Simulation summary

LAK on r2SCAN geometries run on InGaZnO4 with an amorphous structure, O atom (bonded to 1 In, 1 Ga and 1 Zn; to 1 In, 1 Ga and 2 Zn without the defect; 3.89 Å from the defect) at an O vacancy holding one H (charge -1; as H on metal; the missing O was bonded to 1 In, 1 Ga and 2 Zn; nearest metals Zn at 1.9 Å, Zn at 2.1 Å, In at 2.7 Å, Ga at 2.7 Å and Zn at 3.1 Å) (remark: such values missed their lab check; a learned potential made the glass; metals trap two of the electrons, and in HSE06 such forms are almost never as stable as charge +1) finished: ¹⁷O QCC (C_Q) = 3.52 MHz
HSE06 on r2SCAN geometries run on amorphous multicomponent oxide with In, Ga and Zn cations in a mole ratio of 4:2:3, O atom (bonded to 2 In and 2 Zn; 3.40 Å from the defect) at interstitial H (charge +1; as a hydroxyl; nearest metals Zn at 2.3 Å, Zn at 2.6 Å, Zn at 2.7 Å, In at 2.8 Å and In at 2.8 Å) (remark: such values missed their lab check; a learned potential made the glass; the sign means little, as η is near 1) finished: ¹⁷O QCC (C_Q) = 3.04 MHz
HSE06 on r2SCAN geometries run on amorphous Ga-Zn-O with Ga:Zn = 2:1, O atom (bonded to 3 Ga; 3.01 Å from the defect) at interstitial H (charge +1; as a hydroxyl; nearest metals Zn at 2.3 Å, Ga at 2.4 Å, Zn at 2.6 Å, Zn at 2.8 Å and Ga at 3.1 Å) (remark: such values missed their lab check; a learned potential made the glass) finished: ¹⁷O QCC (C_Q) = 5.09 MHz
LAK on r2SCAN geometries run on amorphous In-Zn-O with In:Zn = 1:2, O atom (bonded to 1 In and 3 Zn at 1.95 to 2.32 Å), quenched structure 1, no defects (remark: such values missed their lab check; a learned potential made the glass) finished: ¹⁷O QCC (C_Q) = -1.86 MHz
LAK on r2SCAN geometries run on amorphous multicomponent oxide with In, Ga and Zn cations in a mole ratio of 1:1:2, O atom (bonded to 2 In, 1 Ga and 1 Zn; 2.68 Å from the defect) at interstitial H (charge +1; as a hydroxyl; nearest metals Ga at 2.3 Å, Zn at 2.4 Å, Zn at 2.5 Å, Zn at 2.6 Å and In at 3.1 Å) (remark: such values missed their lab check; a learned potential made the glass) finished: ¹⁷O QCC (C_Q) = 1.38 MHz
LAK on r2SCAN geometries run on amorphous In-Ga-Zn oxide (In:Ga:Zn = 1:3:6), O atom (bonded to 1 Ga and 3 Zn; 2.61 Å from the defect) at interstitial H (charge -1; as H on metal; nearest metals Zn at 1.6 Å, Zn at 1.7 Å, Ga at 2.3 Å, Zn at 2.8 Å and In at 3.1 Å) (remark: such values missed their lab check; a learned potential made the glass; usually not the lowest form at this charge) finished: ¹⁷O QCC (C_Q) = 2.88 MHz
DFT-r2SCAN run on amorphous In-Zn oxide (In:Zn = 1:1), O atom (bonded to 3 In and 1 Zn; to 2 In and 2 Zn without the defect; 2.73 Å from the defect) at an O vacancy holding two H (charge 0; as two H on metals; the missing O was bonded to 2 In and 1 Zn; nearest metals Zn at 1.9 Å, In at 2.0 Å, In at 2.1 Å, In at 3.1 Å and In at 3.4 Å) (remark: such values missed their lab check; a learned potential made the glass; includes a lasting rearrangement of the glass) finished: ¹⁷O QCC (C_Q) = 2.02 MHz, asymmetry ηQ of the quadrupole coupling tensor = 0.40
DFT-r2SCAN run on amorphous In-Ga-Zn oxide (In:Ga:Zn = 1:3:2), O atom (bonded to 1 In and 3 Zn at 1.95 to 2.12 Å), defect-free, quenched sample 7 (remark: such values missed their lab check; a learned potential made the glass; the sign means little, as η is near 1) finished: ¹⁷O QCC (C_Q) = 2.15 MHz, asymmetry ηQ of the quadrupole coupling tensor = 0.91